Simulation summary

compound, space group, system, functional, remark, formation energy [eV/atom], observed
SnO2, P6322, -, GGA-PBE, doubtful: it includes the strain energy of another functional's geometry, -1.25, "SnO2 (rutile, P42/mnm): formation enthalpy = -138.8 kcal/mol, or -2.006 eV/atom"
PtWSe4, -, two-dimensional crystal, GGA-PBE, -, -0.21, -
ZrHf4C2N3, Imm2, -, MACE-MPA-0 (machine-learned potential), -, -1.53, -
Li2La, Fd-3m, -, SevenNet-l3i5 (machine-learned potential), -, 0.08, -
NbSiC2, P3m1, -, PET-MAD-S 1.6 (machine-learned potential), -, -0.09, -
defect chalcopyrite Ga2HgSe4, -, -, LDA, -, -0.50, -
Al2CdSiO6, P-6m2, -, RPBE, doubtful: it includes the strain energy of another functional's geometry, -1.71, -
Ti3Zr2HfN6, Cm, -, MACE-MPA-0 (machine-learned potential), -, -1.74, -
TiWO4, P21/c, -, GGA-PBE, -, -2.41, -
Sc2Ge2O5, P-3m1, -, LDA, -, -2.41, -
GaInSb2, P3m1, -, LDA, -, -0.10, -
PdMnF4, I4/mcm, -, PBE+U, -, -2.17, -
cubic HfCaO3, -, -, r²SCAN, doubtful: it includes the strain energy of another functional's geometry, -3.59, "HfCaO3 (Pnma): formation enthalpy = -433 kcal/mol, or -3.755 eV/atom (298 K)"
CrPb2Se2Te, P3m1, -, MACE-MPA-0 (machine-learned potential), doubtful: it relaxed to a cell whose proportions differ from the given one's by over 8%, -0.36, -
MgMn3Te4, P-4m2, -, SevenNet-0 (machine-learned potential), -, -0.30, -
VW2N3, C2/m, -, r²SCAN, doubtful: it includes the strain energy of another functional's geometry, -0.38, -
Lu4Ti3O12, R-3, -, SevenNet-l3i5 (machine-learned potential), -, -3.35, -
AlSc4N5, R-3m, -, MACE-MPA-0 (machine-learned potential), -, -1.78, -
Cd2SSe, Cm, -, r²SCAN, -, -0.77, -
Sn3TiS8, P-3m1, -, PET-MAD-S 1.6 (machine-learned potential), doubtful: it includes the strain energy of another functional's geometry, -0.74, -
ZnPbTe2, R3m, -, GGA-PBEsol, -, -0.21, -
PbGe3, P3m1, -, GGA-PBE, doubtful: it includes the strain energy of another functional's geometry, 0.21, -
ZrTi2PdSi4, Pmmm, -, LDA, -, -0.57, -
CuCdO2, P4/mmm, -, MACE-MPA-0 (machine-learned potential), -, -0.83, -
B-type Lu2O3, -, -, SevenNet-l3i5 (machine-learned potential), -, -3.65, "Lu2O3 (C-type, Ia-3): formation enthalpy = -1878 kJ/mol"
NaTaS3, Amm2, -, LDA, -, -1.12, -
LuY2LaO6, Pm, -, GGA-PBEsol, -, -3.54, -
MoWS2Te2, P-6m2, -, LDA, doubtful: it includes the strain energy of another functional's geometry, -0.58, -
FeCoPt, I4mm, -, GGA-PBE, -, -0.08, -
PtRb2F6, P-3m1, -, r²SCAN, -, -2.39, -
antifluorite Cu2Te, -, -, RPBE, -, 0.08, "Cu2Te (hexagonal, P6/mmm): formation enthalpy = -41.8 kJ/mol, or -0.144 eV/atom (298 K)"
NbHfCaSrO6, I-4, -, GGA-PBEsol, -, -3.17, -